DFT results

- the reaction BH2OC(CH3)(CHC(CH3)(O))* → acac* + BH2* on Ru(10-15), acac: acetylacetonate: harmonic transition-state theory on rev-vdW-DF2 (remark: this method missed its lab check on barriers; a lower, chelated state may have been missed) log10 of the forward rate constant in s⁻¹ (200 °C) 6.7, log10 of the forward rate constant in s⁻¹ (300 °C) 8.0, log10 of the forward rate constant in s⁻¹ (400 °C) 8.9
- the reaction Ti(CH3)Cl3* + AlCl3* → Ti(CH3)Cl2* + AlCl4* on Al-terminated Al3Ti(110): harmonic transition-state theory on RPBE//rev-vdW-DF2 (remark: further bonds break past the saddle) log10 of the forward rate constant in s⁻¹ (200 °C, per site at unit coverages) 2.5, log10 of the forward rate constant in s⁻¹ (300 °C, per site at unit coverages) 4.3, log10 of the forward rate constant in s⁻¹ (400 °C, per site at unit coverages) 5.6, log10 of the backward rate constant in s⁻¹ (300 °C, per site at unit coverages) 10.2
- HCl* → Cl* + H* on Cl-precovered Ir(111) (7.8 Cl atoms/nm²), supercell area of 1.03 nm²: harmonic transition-state theory on RPBE//rev-vdW-DF2 (remark: the search may have missed a lower arrangement of the layer) log10 of the forward rate constant in s⁻¹ (200 °C) -0.1, log10 of the forward rate constant in s⁻¹ (300 °C) 2.0, log10 of the forward rate constant in s⁻¹ (400 °C) 3.4, log10 of the backward rate constant in s⁻¹ (300 °C, per site at unit coverages) 8.6, log10 of the reaction probability per collision from the gas (300 °C, if the layer doesn't block it) -13.1
- surface reaction AlBrI* → AlBr* + I* on aluminum-terminated D023-ZrAl3(110): harmonic transition-state theory on optB88-vdW//rev-vdW-DF2 (remark: the same calculation in rev-vdW-DF2 missed its lab check on barriers) log10 of the forward rate constant in s⁻¹ (200 °C) 10.9, log10 of the forward rate constant in s⁻¹ (300 °C) 11.2, log10 of the forward rate constant in s⁻¹ (400 °C) 11.4, log10 of the backward rate constant in s⁻¹ (300 °C, per site at unit coverages) 11.6
- reaction Co(iPr-amd)2* → Co(iPr-amd)* + iPr-amd* on Co/Si-terminated CoSi(100) precovered with 14.1 Si per nm², 1.56 nm² cell, iPr-amd: N,N'-diisopropylacetamidinate: harmonic transition-state theory on optB88-vdW//rev-vdW-DF2 (remark: the same calculation in rev-vdW-DF2 missed its lab check on clean surfaces' barriers; the barrier may be far too high, as the path may not begin at the reactant's lowest pose; the path may rise further; only an estimate, as no saddle converged; may be too fast, as any rise to the separated fragments isn't counted) log10 of the forward rate constant in s⁻¹ (200 °C) 6.5, log10 of the forward rate constant in s⁻¹ (300 °C) 7.6, log10 of the forward rate constant in s⁻¹ (400 °C) 8.4, log10 of the reaction probability per collision from the gas (300 °C) 0.0
- surface reaction cyclo[CCHCHCHCCHCHCH](a) → CHCHCCHCHCHCCH(a) on the Rh(100) facet: harmonic transition-state theory on r²SCAN+rVV10//rev-vdW-DF2 (remark: the same calculation in rev-vdW-DF2 missed its lab check on barriers) log10 of the forward rate constant in s⁻¹ (200 °C) 5.9, log10 of the forward rate constant in s⁻¹ (300 °C) 7.2, log10 of the forward rate constant in s⁻¹ (400 °C) 8.1, log10 of the backward rate constant in s⁻¹ (300 °C) -5.8
- elementary step *WF6 + *Si(CH3)3 → *WF5 + *SiF(CH3)3 on the W(110) surface: harmonic transition-state theory on r²SCAN+rVV10//rev-vdW-DF2 (remark: the same calculation in rev-vdW-DF2 missed its lab check on barriers; an adsorbed state has a lower form, perhaps behind a barrier; the path may rise further; a lower path, on which other bonds change too, may exist; only an estimate, as no saddle converged; further bonds break past the saddle) log10 of the forward rate constant in s⁻¹ (200 °C, per site at unit coverages) 5.7, log10 of the forward rate constant in s⁻¹ (300 °C, per site at unit coverages) 7.0, log10 of the forward rate constant in s⁻¹ (400 °C, per site at unit coverages) 7.9
- the reaction CH3N(CH3)CH2CH2NCH2* → CH3N(CH3)CH2CH2NCH* + H* on Al-terminated Ni2Al3(10-11): harmonic transition-state theory on r²SCAN+rVV10//rev-vdW-DF2 (remark: the same calculation in rev-vdW-DF2 missed its lab check on barriers) log10 of the forward rate constant in s⁻¹ (200 °C) 6.2, log10 of the forward rate constant in s⁻¹ (300 °C) 7.4, log10 of the forward rate constant in s⁻¹ (400 °C) 8.3, log10 of the backward rate constant in s⁻¹ (300 °C, per site at unit coverages) 3.4, log10 of the reaction probability per collision from the gas (300 °C) 0.0
- reaction Si(CH3)3(OCH(CH2N(CH3)2)(CH3))* → dmap* + Si(CH3)3* on Ni(111), dmap: 1-dimethylamino-2-propoxide: harmonic transition-state theory on r²SCAN+rVV10//rev-vdW-DF2 (remark: the same calculation in rev-vdW-DF2 missed its lab check on barriers) log10 of the forward rate constant in s⁻¹ (200 °C) -0.8, log10 of the forward rate constant in s⁻¹ (300 °C) 1.3, log10 of the forward rate constant in s⁻¹ (400 °C) 2.8, log10 of the backward rate constant in s⁻¹ (300 °C, per site at unit coverages) -2.4, log10 of the reaction probability per collision from the gas (300 °C) -2.9
- reaction MoCl5* → MoCl4* + Cl* on Si-terminated tetragonal MoSi2(112) precovered with 3.2 N(CH3)2 per nm², supercell area of 1.24 nm²: harmonic transition-state theory on r²SCAN+rVV10//rev-vdW-DF2 (remark: the same calculation in rev-vdW-DF2 missed its lab check on clean surfaces' barriers; may be too fast, as any rise to the separated fragments isn't counted) log10 of the forward rate constant in s⁻¹ (200 °C) 6.5, log10 of the forward rate constant in s⁻¹ (300 °C) 7.6, log10 of the forward rate constant in s⁻¹ (400 °C) 8.4, log10 of the reaction probability per collision from the gas (300 °C, if the layer doesn't block it) 0.0
- reaction of adsorbed TiF2 with adsorbed hydrogen to form adsorbed TiF and adsorbed HF on Si/Ti-terminated C54-TiSi2(131), with cell axes ordered a < b < c: harmonic transition-state theory on r²SCAN+rVV10//rev-vdW-DF2 (remark: the same calculation in rev-vdW-DF2 missed its lab check on barriers) log10 of the forward rate constant in s⁻¹ (200 °C, per site at unit coverages) -15.9, log10 of the forward rate constant in s⁻¹ (300 °C, per site at unit coverages) -10.7, log10 of the forward rate constant in s⁻¹ (400 °C, per site at unit coverages) -7.1, log10 of the backward rate constant in s⁻¹ (300 °C, per site at unit coverages) 9.8
- SiH2F2(ads) → SiH2F(ads) + F(ads) on Ti5Si3(0001) with mixed Si/Ti termination: harmonic transition-state theory on r²SCAN+rVV10//rev-vdW-DF2 (remark: the same calculation in rev-vdW-DF2 missed its lab check on barriers; run without spin, with rev-vdW-DF2's change with spin added; the program warned about an electronic state; the barrier may be too low, as DFT didn't follow the whole path) log10 of the forward rate constant in s⁻¹ (200 °C) 9.6, log10 of the forward rate constant in s⁻¹ (300 °C) 10.2, log10 of the forward rate constant in s⁻¹ (400 °C) 10.7, log10 of the backward rate constant in s⁻¹ (300 °C, per site at unit coverages) 1.0, log10 of the reaction probability per collision from the gas (300 °C) 0.0